Calculated properties

Within HSE06 hybrid DFT, neutral V_S (site 5 of 10) in KTaS5 in No. 14 (56-atom cell) is found to have a theoretical width of the largest electronic gap close to E_F of 1.997 eV and a theoretical ε(lowest unoccupied) − ε(highest occupied) of 1.997 eV.
Within HSE06 hybrid DFT, a (100) slab of SrPd2InSi in No. 129 (4.3 Å film) (remark: doubtful) is found to have a density of states N(E) averaged over approximately E_F ± 0.2 eV of 0.281 states/eV per atom.
Within DFT (PBEsol), Li_In in wurtzite InN (1 in 18) is found to have a theoretical ε(lowest unoccupied) − ε(highest occupied) of 0.000 eV.
Within DFT (PBEsol), Cs4RuO4 in No. 12 (remark: doubtful: the gap is so narrow that the bands may be inverted) is found to have a hole effective mass (harmonic mean over directions) of 3.596 m₀.
W_Ta in CuTa2O6 in No. 71 (1 in 8) was studied in r2SCAN+D3(BJ)-ATM, where its total spin magnetic moment of the cell equals 3 μ_B and its largest atomic spin magnetic moment equals 0.554 μ_B.
Within HSE06+D3(BJ), a 2D slab of Ta2W2S7Se in No. 8 (2 layers) is found to have a theoretical smallest direct gap of 0.476 eV.
Within HSE06 hybrid DFT, neutral V_Nb (next to 4 C and 2 N) in TiNb3C2N2 in No. 139 (32-atom cell) is found to have a density of states N(E) averaged over approximately E_F ± 0.4 eV of 0.271 states/eV per atom.
LaPd4Al2 in No. 139 was studied in PET-OMat-S (machine-learned potential), where its incompressibility equals 119 GPa.
Within HSE06 hybrid DFT, ordered Ge0.6Si0.4 in No. 141 is found to have a theoretical smallest direct gap of 1.033 eV.
Al3GaP2As2 in No. 2 was studied in HSE06 hybrid DFT, where its mass density equals 3.377 g/cc, its mean NN distance equals 2.362 Å, its lattice parameter along the a axis equals 7.880 Å, its unit-cell edge length b equals 7.884 Å, its lattice constant c equals 8.037 Å and its mean interatomic distance between gallium and its 4 nearest neighbouring atoms equals 2.474 Å.
Zn_In in LaScIn in No. 129 (1 in 8) was studied in r2SCAN+D3(BJ)-ATM, where its energy of substitution equals 0.77 eV.
Within HISS, NbNi2 in No. 139 is found to have a density of states N(E) averaged over approximately E_F ± 0.4 eV of 0.327 states/eV per atom.
ecandrewsite (ZnTiO3) was studied in HSE06 hybrid DFT, where its theoretical width of the largest electronic gap close to E_F equals 4.720 eV and its theoretical ε(lowest unoccupied) − ε(highest occupied) equals 4.720 eV. In experiments on it, the band gap is 3.1 eV.
Within HSE06+D3, a 2D slab of GaGeSe in No. 166 (2 layers) is found to have a theoretical smallest direct gap of 1.243 eV.
Within r2SCAN meta-GGA, a (001) slab of NbCoSi in No. 129 (12.3 Å film) is found to have a surface formation energy of 2.54 J m⁻².
Within DFT (PBEsol), layered LiMoO2 in No. 166 is found to have a density of states N(E) averaged over approximately E_F ± 0.4 eV of 0.253 states/eV per atom.
Neutral Ga_Mg (12-fold site) in ordered Mg0.75Zn0.25Ga in No. 2 (32-atom cell) was studied in vdW-DF2, where its density of states N(E) averaged over approximately E_F ± 0.4 eV equals 0.356 states/eV per atom.
Within DFT (PBEsol), a (101) slab of U2BiN2 in No. 139 (11.0 Å film) is found to have a vacuum work function of 2.45 eV.
Pr2Ni2O3N in Fmmm was studied in DFT (PBEsol), where its magnetic moment equals 0.41 Bohr magnetons per atom.
Within HSE06 hybrid DFT, a (001) slab of Sn3AsTe2 in No. 12 (6.6 Å film) is found to have a vacuum work function of 4.77 eV.
RbK2Tl3I6 in C2/m was studied in r2SCAN meta-GGA, where its theoretical E_gap equals 3.47 eV.
Zn_Ga in BaMg2Ag2Ga2 in No. 166 (1 in 8) was studied in PET-OMAD-S (machine-learned potential), where its energy of substitution equals 0.40 eV.
Within r2SCAN meta-GGA, In5AsP3Sb in No. 1 is found to have a cell volume per atom of 28.0 Å^3/atom.
IrS2O8 in No. 12 was studied in r2SCAN+D3(BJ)-ATM, where its largest atomic spin magnetic moment equals 0.502 μ_B.